Calculated properties

Task: estimate the PBEsol+DMFT result for a neutral vacant Zr site (VZr) in ZrCuBr₆ (space group C2) (32-atom cell).
Answer: largest screened d-shell local moment in the paramagnetic phase 0.033 μB and largest instantaneous d-electron local moment 0.301 μB

Q: What does PBEsol+DMFT give for Mn at the Al position (MnAl) (next to 1 C and 3 N) in Al₈C₃N₄ (space group R-3m) (1 in 24)?
A: The largest screened d-shell local moment in the paramagnetic phase is 4.308 μB and the largest instantaneous d-electron local moment is 4.378 μB.

Q: What does PBEsol+DMFT give for Mn at the Hf position (MnHf) in Ti₃HfC₂ (space group P-3m1) (25% Mn)?
A: The largest screened d-shell local moment in the paramagnetic phase is 1.303 μB and the largest instantaneous d-electron local moment is 2.343 μB.

Q: What does PBEsol+DMFT give for a neutral Co antisite on the Fe site (CoFe) in Co₄FeNb (space group F-43m) (24-atom cell)?
A: The largest screened d-shell local moment in the paramagnetic phase is 2.443 μB and the largest instantaneous d-electron local moment is 2.696 μB.

Q: What does PBEsol+DMFT give for Al₆Ni₃Co₂Ru (space group Pmm2)?
A: The largest screened d-shell local moment in the paramagnetic phase is 0.295 μB and the largest instantaneous d-electron local moment is 1.343 μB.

Q: What does PBEsol+DMFT give for Zn₆TaTi₂ (10-10) (space group P6/mmm) (12.6 Å film)?
A: The largest screened d-shell local moment in the paramagnetic phase is 0.636 μB, the largest instantaneous d-electron local moment is 1.826 μB and the quasiparticle mass renormalisation is 1.389.

Task: estimate the PBEsol+DMFT result for Ga₂Rh₃Mn (space group P-3m1).
Answer: largest screened d-shell local moment in the paramagnetic phase 3.913 μB and largest instantaneous d-electron local moment 4.025 μB

Task: estimate the PBEsol+DMFT result for O at the N position (ON) (site 6 of 8) in Ti₅Zr₂HfN₈ (space group R3m) (12.5% O).
Answer: largest screened d-shell local moment in the paramagnetic phase 0.156 μB and largest instantaneous d-electron local moment 1.456 μB